We ran BLYP on NbMoCo6 in P-6m2 (-3.6% uniaxial strain along [11-20]) and found that its total magnetic moment per atom is 0.20 Bohr magnetons per atom.